Q: What does r²SCAN+rVV10 give for K$_2$LaNpTe$_4$ in P2/m, no. 10?
A: The other spins edge below the valence band top is 0.95 eV and the other spins edge above the conduction band bottom is 0.24 eV.

Q: What does r²SCAN give for LaIrGa in P6$_3$/mmc, no. 194?
A: The calculated band gap is 0.00 eV.